Formula  Space group  Case  Functional  Remark  Result
Mg4AlNbO8  F-43m  neutral Mg vacancy, 56-atom cell, from the pure elements  DFT-r2SCAN  -  formation energy 8.71 eV
GeSbSe  C2/m  -  MACE-MPA-0+D3(BJ) (machine-learned potential)  -  lowest optical phonon at the zone centre (negative if imaginary) 37.04 cm⁻¹
LaNi2Ga  P63/mmc  (10-10) surface, 3.6 Å film  HSEsol  -  density of states within about 0.2 eV of the Fermi level 0.602 states/eV per atom
Sb6S4Se2Te3  -  sheet  HISS  doubtful  ionization energy 5.42 eV